compound  system  method  remark  initial-state contribution to the Zn 1s binding energy shift from the average over Zn atoms in the defect-free film [eV]  Zn 1s BE shift (initial state only, same atom, defective minus pristine) [eV]
a-InGaZnO (In:Ga:Zn = 2:1:1)  Zn atom (bonded to 5 O; to 4 O without the defect; 3.57 Å from the defect) at an O vacancy (charge 0; the missing O was bonded to 3 In and 1 Zn; nearest metals In at 1.8 Å, Zn at 2.1 Å, In at 2.3 Å, In at 2.3 Å and Ga at 3.3 Å)  DFT-r2SCAN  not checked against measurements; a learned potential made the glass; with the core hole its sign may differ  -0.20  0.05
amorphous In-Zn mixed oxide with a molar In-to-Zn ratio of 1:1  Zn atom (bonded to 6 O; 3.70 Å from the defect) at an O vacancy holding one H (charge -1; as H on metal; the missing O was bonded to 1 In and 3 Zn; nearest metals Zn at 2.2 Å, Zn at 2.2 Å, Zn at 2.2 Å, In at 2.3 Å and Zn at 2.7 Å)  DFT-r2SCAN  not checked against measurements; a learned potential made the glass; it may ionize in a larger cell; metals trap two of the electrons, and in HSE06 such forms are almost never as stable as charge +1; without the cell's charged background, about 0.2 eV higher per unit of positive charge; with the core hole its sign may differ  -0.40  0.09
amorphous In-Zn mixed oxide with a molar In-to-Zn ratio of 1:2  Zn atom (bonded to 4 O; to 5 O without the defect; 2.03 Å from the defect) at an O vacancy (charge +2; the missing O was bonded to 1 In and 3 Zn; nearest metals Zn at 2.0 Å, Zn at 2.1 Å, Zn at 2.5 Å, In at 2.8 Å and In at 2.9 Å)  DFT-r2SCAN  not checked against measurements; a learned potential made the glass; includes a lasting rearrangement of the glass; without the cell's charged background, about 0.2 eV higher per unit of positive charge; with the core hole its sign may differ  0.58  0.74
amorphous InGaZnO4 (a-InGaZnO4)  Zn atom (bonded to 4 O; 2.58 Å from the defect) at an O vacancy with one H 2.3 Å away (charge -1; as H on metal; the missing O was bonded to 3 In and 1 Ga; the metals nearest to the vacant site are In at 1.9 Å, In at 1.9 Å, Ga at 2.1 Å, In at 2.6 Å and Ga at 3.6 Å)  DFT-r2SCAN  not checked against measurements; a learned potential made the glass; it may ionize in a larger cell; metals trap two of the electrons, and in HSE06 such forms are almost never as stable as charge +1; without the cell's charged background, about 0.2 eV higher per unit of positive charge; with the core hole its sign may differ  -0.34  0.15
amorphous Ga-Zn mixed oxide with a molar Ga-to-Zn ratio of 1:1  Zn atom (bonded to 3 O; 2.98 Å from the defect) at an O vacancy (charge +2; the missing O was bonded to 2 Ga and 1 Zn; nearest metals Ga at 3.0 Å, Zn at 3.0 Å, Ga at 3.0 Å, Ga at 3.0 Å and Ga at 3.7 Å)  DFT-r2SCAN  not checked against measurements; a learned potential made the glass; includes a lasting rearrangement of the glass; without the cell's charged background, about 0.2 eV higher per unit of positive charge; with the core hole its sign may differ  1.03  0.27
a-InGaZnO (In:Ga:Zn = 5:1:6)  Zn atom (bonded to 5 O; to 4 O without the defect; 3.63 Å from the defect) at an O vacancy with one H 2.5 Å away (charge -1; as H on metal; the missing O was bonded to 2 In and 2 Zn; the metals nearest to the vacant site are In at 1.6 Å, In at 1.9 Å, In at 2.5 Å, Zn at 2.5 Å and Zn at 2.8 Å)  DFT-r2SCAN  not checked against measurements; a learned potential made the glass; it may ionize in a larger cell; metals trap two of the electrons, and in HSE06 such forms are almost never as stable as charge +1; includes a lasting rearrangement of the glass; without the cell's charged background, about 0.2 eV higher per unit of positive charge; with the core hole its sign may differ  0.00  -0.54
a-InGaZnO (In:Ga:Zn = 3:1:1)  Zn atom (bonded to 4 O; 3.79 Å from the defect) at an O vacancy with one H 2.2 Å away (charge -1; as H on metal; the missing O was bonded to 2 In and 1 Zn; the metals nearest to the vacant site are In at 1.6 Å, Zn at 1.7 Å, In at 2.4 Å, Ga at 3.3 Å and In at 3.5 Å)  DFT-r2SCAN  not checked against measurements; a learned potential made the glass; it may ionize in a larger cell; metals trap two of the electrons, and in HSE06 such forms are almost never as stable as charge +1; without the cell's charged background, about 0.2 eV higher per unit of positive charge; with the core hole its sign may differ  -0.03  0.07
amorphous In-Ga-Zn oxide (In:Ga:Zn = 1:1:2)  Zn atom (bonded to 4 O; 3.30 Å from the defect) at an O vacancy (charge 0; the missing O was bonded to 1 Ga and 2 Zn; nearest metals Zn at 1.6 Å, Ga at 1.6 Å, Zn at 2.1 Å, Zn at 3.3 Å and Ga at 3.3 Å)  DFT-r2SCAN  not checked against measurements; a learned potential made the glass; includes a lasting rearrangement of the glass; with the core hole its sign may differ  -0.37  -0.33
amorphous In-Zn mixed oxide with a molar In-to-Zn ratio of 1:5  Zn atom (bonded to 4 O; 2.38 Å from the defect) at interstitial H (charge +1; as a hydroxyl; nearest metals Zn at 2.3 Å, Zn at 2.4 Å, Zn at 2.5 Å, Zn at 2.5 Å and Zn at 2.8 Å)  DFT-r2SCAN  not checked against measurements; a learned potential made the glass; without the cell's charged background, about 0.2 eV higher per unit of positive charge; with the core hole its sign may differ  0.28  0.17
amorphous In-Zn mixed oxide with a molar In-to-Zn ratio of 1:3  Zn atom (bonded to 4 O; 3.85 Å from the defect) at an O vacancy (charge +2; the missing O was bonded to 3 In and 1 Zn; nearest metals In at 2.0 Å, Zn at 2.3 Å, In at 2.4 Å, In at 2.7 Å and In at 3.5 Å)  DFT-r2SCAN  not checked against measurements; a learned potential made the glass; includes a lasting rearrangement of the glass; without the cell's charged background, about 0.2 eV higher per unit of positive charge; with the core hole its sign may differ  -0.09  0.04
amorphous In-Zn mixed oxide with a molar In-to-Zn ratio of 2:1  Zn atom (bonded to 5 O; to 4 O without the defect; 3.79 Å from the defect) at interstitial H (charge +1; as a hydroxyl; nearest metals Zn at 2.4 Å, In at 2.6 Å, In at 2.7 Å, In at 2.7 Å and Zn at 3.0 Å)  DFT-r2SCAN  not checked against measurements; a learned potential made the glass; includes a lasting rearrangement of the glass; without the cell's charged background, about 0.2 eV higher per unit of positive charge; with the core hole its sign may differ  -0.04  -0.03
amorphous Ga-Zn oxide (Ga:Zn = 2:1)  Zn atom (bonded to 5 O; to 6 O without the defect; 3.86 Å from the defect) at an O vacancy (charge +2; the missing O was bonded to 2 Ga and 2 Zn; nearest metals Ga at 2.1 Å, Ga at 2.3 Å, Zn at 2.4 Å, Zn at 2.7 Å and Ga at 3.6 Å)  DFT-r2SCAN  not checked against measurements; a learned potential made the glass; without the cell's charged background, about 0.2 eV higher per unit of positive charge; with the core hole its sign may differ  0.18  0.15
a-InGaZnO (In:Ga:Zn = 5:1:3)  Zn atom (bonded to 4 O; to 5 O without the defect; 2.59 Å from the defect) at an O vacancy with one H 2.4 Å away (charge -1; as H on metal; the missing O was bonded to 2 In, 1 Ga and 1 Zn; the metals nearest to the vacant site are In at 1.5 Å, In at 1.8 Å, Zn at 2.6 Å, Ga at 2.9 Å and Zn at 3.7 Å)  DFT-r2SCAN  not checked against measurements; a learned potential made the glass; it may ionize in a larger cell; metals trap two of the electrons, and in HSE06 such forms are almost never as stable as charge +1; without the cell's charged background, about 0.2 eV higher per unit of positive charge; with the core hole its sign may differ  -0.09  0.18
amorphous In-Ga-Zn oxide (In:Ga:Zn = 1:3:6)  Zn atom (bonded to 4 O; 3.75 Å from the defect) at an O vacancy with one H 4.2 Å away (charge -1; as H on metal; the missing O was bonded to 1 Ga and 3 Zn; the metals nearest to the vacant site are Zn at 1.4 Å, Zn at 1.4 Å, Zn at 1.6 Å, Zn at 3.4 Å and Zn at 3.4 Å)  DFT-r2SCAN  not checked against measurements; a learned potential made the glass; metals trap two of the electrons, and in HSE06 such forms are almost never as stable as charge +1; without the cell's charged background, about 0.2 eV higher per unit of positive charge; with the core hole its sign may differ  0.26  0.13
amorphous Ga-Zn mixed oxide with a molar Ga-to-Zn ratio of 1:2  Zn atom (bonded to 4 O; 3.70 Å from the defect) at an O vacancy with one H 2.1 Å away (charge +1; as H on metal; the missing O was bonded to 3 Ga; the metals nearest to the vacant site are Ga at 1.9 Å, Ga at 2.2 Å, Ga at 2.4 Å, Zn at 2.6 Å and Zn at 2.7 Å)  DFT-r2SCAN  not checked against measurements; a learned potential made the glass; without the cell's charged background, about 0.2 eV higher per unit of positive charge; with the core hole its sign may differ  -0.19  0.15
a-InGaZnO (In:Ga:Zn = 1:1:4)  Zn atom (bonded to 4 O; 2.19 Å from the defect) at an O vacancy (charge +2; the missing O was bonded to 4 Zn; nearest metals Zn at 1.9 Å, Zn at 2.0 Å, Zn at 2.2 Å, Zn at 2.5 Å and Zn at 3.4 Å)  DFT-r2SCAN  not checked against measurements; a learned potential made the glass; includes a lasting rearrangement of the glass; without the cell's charged background, about 0.2 eV higher per unit of positive charge; with the core hole its sign may differ  0.60  0.64